First-principles data

## W3V (P4/mmm)
LDA results
C<sub>33</sub>: 529.4 GPa
C<sub>44</sub>: 128.2 GPa
ν<sub>H</sub>: 0.305
polycrystalline P-wave velocity: 5.402 km/s
polycrystalline shear wave velocity: 2.863 km/s
θ<sub>D</sub>^el: 388.8 K

## KCdSbCl<sub>6</sub> (P312)
PBEsol results
C<sub>33</sub>: 12.69 GPa
C<sub>44</sub>: 6.09 GPa
ν<sub>H</sub>: 0.331
polycrystalline P-wave velocity: 2.733 km/s
polycrystalline shear wave velocity: 1.373 km/s
θ<sub>D</sub>^el: 146.7 K

## In4P3Sb (I-42m)
PBEsol results
C<sub>33</sub>: 84.08 GPa
C<sub>44</sub>: 37.81 GPa
ν<sub>H</sub>: 0.293
empirical-model Hv: 4.315 GPa
polycrystalline P-wave velocity: 4.373 km/s
polycrystalline shear wave velocity: 2.365 km/s

## Zr2VTa (R-3m)
PBEsol results
remark: not the ground state
C<sub>33</sub>: 165.4 GPa
C<sub>44</sub>: 23.28 GPa
highest phonon frequency at q = 0 for the cell used in the calculation: 189.7 1/cm
largest local spin magnetic moment μ<sub>spin</sub>: 1.626 μB
ν<sub>H</sub>: 0.407
polycrystalline P-wave velocity: 4.126 km/s

## Ga<sub>3</sub>Al<sub>3</sub>Sb<sub>4</sub>As<sub>2</sub> (P3m1)
PBEsol results
C<sub>33</sub>: 115.3 GPa
C<sub>44</sub>: 29.02 GPa
ν<sub>H</sub>: 0.260
empirical-model Hv: 4.988 GPa
polycrystalline P-wave velocity: 4.603 km/s
polycrystalline shear wave velocity: 2.622 km/s

## Y<sub>2</sub>PdN<sub>2</sub> (I4/mmm)
PBEsol results
C<sub>33</sub>: 351.0 GPa
C<sub>44</sub>: 58.13 GPa
ν<sub>H</sub>: 0.261
polycrystalline P-wave velocity: 6.229 km/s
polycrystalline shear wave velocity: 3.543 km/s
θ<sub>D</sub>^el: 478.7 K

## Ti<sub>4</sub>Si<sub>2</sub>CN (P-3m1)
HSE06 results
C<sub>33</sub>: 389.6 GPa
C<sub>44</sub>: 163.6 GPa
ν<sub>H</sub>: 0.216
polycrystalline P-wave velocity: 9.017 km/s
polycrystalline shear wave velocity: 5.426 km/s
θ<sub>D</sub>^el: 772.8 K

## LaPtGa<sub>3</sub> (I4mm)
PBEsol results
C<sub>33</sub>: 150.3 GPa
C<sub>44</sub>: 43.14 GPa
ν<sub>H</sub>: 0.329
polycrystalline P-wave velocity: 4.044 km/s
polycrystalline shear wave velocity: 2.040 km/s
θ<sub>D</sub>^el: 252.5 K

## V<sub>5</sub>RhZn<sub>2</sub> (P-4m2)
PBEsol results
C<sub>33</sub>: 372.5 GPa
C<sub>44</sub>: 64.35 GPa
ν<sub>H</sub>: 0.323
polycrystalline P-wave velocity: 6.213 km/s
polycrystalline shear wave velocity: 3.174 km/s
θ<sub>D</sub>^el: 450.8 K

## CaSeO<sub>4</sub> (I4<sub>1</sub>/amd)
PBEsol results
C<sub>33</sub>: 190.5 GPa
C<sub>44</sub>: 35.81 GPa
ν<sub>H</sub>: 0.315
polycrystalline P-wave velocity: 5.502 km/s
polycrystalline shear wave velocity: 2.860 km/s
θ<sub>D</sub>^el: 398.3 K

## Sc<sub>4</sub>AgAl<sub>3</sub> (I4/mmm)
PBEsol results
C<sub>33</sub>: 96.73 GPa
C<sub>44</sub>: 80.26 GPa
ν<sub>H</sub>: 0.308
polycrystalline P-wave velocity: 5.771 km/s
polycrystalline shear wave velocity: 3.038 km/s
θ<sub>D</sub>^el: 378.2 K

## Nb<sub>3</sub>VMo<sub>4</sub> (P4/mmm)
PBEsol results
C<sub>33</sub>: 412.0 GPa
C<sub>44</sub>: 56.37 GPa
ν<sub>H</sub>: 0.345
polycrystalline P-wave velocity: 6.021 km/s
polycrystalline shear wave velocity: 2.927 km/s
θ<sub>D</sub>^el: 390.6 K

## Ca2IrCdC (P4/mmm)
PBEsol results
C<sub>33</sub>: 399.5 GPa
C<sub>44</sub>: 34.23 GPa
ν<sub>H</sub>: 0.259
polycrystalline P-wave velocity: 4.667 km/s
polycrystalline shear wave velocity: 2.661 km/s
θ<sub>D</sub>^el: 324.8 K

## PdAuCoSn<sub>2</sub> (P3m1)
PBEsol results
C<sub>33</sub>: 230.3 GPa
C<sub>44</sub>: 29.21 GPa
ν<sub>H</sub>: 0.380
polycrystalline P-wave velocity: 4.027 km/s
polycrystalline shear wave velocity: 1.774 km/s
θ<sub>D</sub>^el: 228.6 K

## Y<sub>2</sub>IrIn (P4/mmm)
PBEsol results
C<sub>33</sub>: 81.76 GPa
C<sub>44</sub>: 50.92 GPa
direction-averaged ω<sub>p</sub>: 4.297 eV
in-plane Drude plasma frequency: 4.734 eV
Drude plasma energy ħω_p along the c axis: 3.251 eV
orientation-averaged ρλ product: 15.83 10⁻¹⁶ Ω m²

## Sc<sub>2</sub>SeTe<sub>2</sub> (R-3m)
r²SCAN+rVV10 results
C<sub>33</sub>: 44.76 GPa
C<sub>44</sub>: 14.54 GPa
ν<sub>H</sub>: 0.221

## ZnLa<sub>2</sub>SiO<sub>6</sub> (R-3)
PBEsol results
C<sub>33</sub>: 327.6 GPa
C<sub>44</sub>: 64.19 GPa
ν<sub>H</sub>: 0.359
polycrystalline P-wave velocity: 6.071 km/s
polycrystalline shear wave velocity: 2.846 km/s
θ<sub>D</sub>^el: 427.3 K

## ZnHfO<sub>3</sub> (R-3)
PBEsol results
C<sub>33</sub>: 222.4 GPa
C<sub>44</sub>: 26.67 GPa
ν<sub>H</sub>: 0.391
polycrystalline P-wave velocity: 5.119 km/s
polycrystalline shear wave velocity: 2.168 km/s
θ<sub>D</sub>^el: 323.9 K

## Ga<sub>2</sub>GeSe (I-42d)
PBEsol results
C<sub>33</sub>: 88.92 GPa
C<sub>44</sub>: 40.66 GPa
highest phonon frequency at q = 0 for the cell used in the calculation: 289.4 1/cm
ν<sub>H</sub>: 0.264
polycrystalline P-wave velocity: 4.423 km/s
polycrystalline shear wave velocity: 2.506 km/s

## K4ZnSb2 (R-3m)
vdW-DF2 results
C<sub>33</sub>: 31.59 GPa
C<sub>44</sub>: 1.98 GPa
ν<sub>H</sub>: 0.321
polycrystalline P-wave velocity: 2.782 km/s
polycrystalline shear wave velocity: 1.429 km/s
θ<sub>D</sub>^el: 133.8 K

## IrInO4 (I41md)
PBEsol results
C<sub>33</sub>: 395.7 GPa
C<sub>44</sub>: 77.25 GPa
ν<sub>H</sub>: 0.372
polycrystalline P-wave velocity: 5.712 km/s
polycrystalline shear wave velocity: 2.576 km/s
θ<sub>D</sub>^el: 381.3 K

## Lu<sub>4</sub>S (R-3m)
PBEsol results
C<sub>33</sub>: 131.7 GPa
C<sub>44</sub>: 25.30 GPa
ν<sub>H</sub>: 0.271
polycrystalline P-wave velocity: 3.160 km/s
polycrystalline shear wave velocity: 1.770 km/s
θ<sub>D</sub>^el: 200.8 K

## CsLi<sub>2</sub>SeCl (I4mm)
vdW-DF2 results
C<sub>33</sub>: 31.46 GPa
C<sub>44</sub>: 10.49 GPa
ν<sub>H</sub>: 0.256
polycrystalline P-wave velocity: 3.495 km/s
polycrystalline shear wave velocity: 2.001 km/s
θ<sub>D</sub>^el: 220.7 K

## PtAg5 (P-62m)
PBEsol results
C<sub>33</sub>: 233.5 GPa
C<sub>44</sub>: 34.30 GPa
direction-averaged ω<sub>p</sub>: 6.910 eV
in-plane Drude plasma frequency: 7.019 eV
Drude plasma energy ħω_p along the c axis: 6.685 eV
orientation-averaged ρλ product: 10.31 10⁻¹⁶ Ω m²

## Y<sub>3</sub>RhGa<sub>3</sub>Si<sub>2</sub> (P-62m)
PBEsol results
C<sub>33</sub>: 200.1 GPa
C<sub>44</sub>: 96.69 GPa
ν<sub>H</sub>: 0.223
polycrystalline P-wave velocity: 5.637 km/s
polycrystalline shear wave velocity: 3.366 km/s
θ<sub>D</sub>^el: 418.8 K

## CsGaCdBr<sub>6</sub> (P312)
PBEsol results
C<sub>33</sub>: 17.12 GPa
C<sub>44</sub>: 5.24 GPa
ν<sub>H</sub>: 0.338
polycrystalline P-wave velocity: 2.347 km/s
polycrystalline shear wave velocity: 1.162 km/s
θ<sub>D</sub>^el: 117.0 K

## SrLaCu<sub>2</sub>As<sub>2</sub> (P-3m1)
PBEsol results
C<sub>33</sub>: 110.6 GPa
C<sub>44</sub>: 45.46 GPa
direction-averaged ω<sub>p</sub>: 2.476 eV
in-plane Drude plasma frequency: 2.967 eV
Drude plasma energy ħω_p along the c axis: 0.888 eV
orientation-averaged ρλ product: 29.30 10⁻¹⁶ Ω m²

## ScZrSi2Bi2 (P4mm)
HSE06 results
C<sub>33</sub>: 139.2 GPa
C<sub>44</sub>: 71.52 GPa
ν<sub>H</sub>: 0.200
polycrystalline P-wave velocity: 4.669 km/s
polycrystalline shear wave velocity: 2.860 km/s
θ<sub>D</sub>^el: 337.6 K

## MgCdZnO<sub>3</sub> (P3m1)
PBEsol+D3 results
C<sub>33</sub>: 214.7 GPa
C<sub>44</sub>: 14.43 GPa
ν<sub>H</sub>: 0.410
polycrystalline P-wave velocity: 5.314 km/s
polycrystalline shear wave velocity: 2.074 km/s
θ<sub>D</sub>^el: 296.3 K

## TaZrS<sub>3</sub>Te (P3m1)
r²SCAN+D3(BJ) results
C<sub>33</sub>: 47.04 GPa
C<sub>44</sub>: 7.80 GPa
ν<sub>H</sub>: 0.279

## NaAgF<sub>2</sub> (R-3m)
PBEsol results
C<sub>33</sub>: 156.5 GPa
C<sub>44</sub>: 1.91 GPa
ν<sub>H</sub>: 0.401

## Ca<sub>4</sub>Cd (I4/m)
HSE06 results
C<sub>33</sub>: 41.14 GPa
C<sub>44</sub>: 15.83 GPa
ν<sub>H</sub>: 0.306
polycrystalline P-wave velocity: 3.677 km/s
polycrystalline shear wave velocity: 1.942 km/s
θ<sub>D</sub>^el: 192.3 K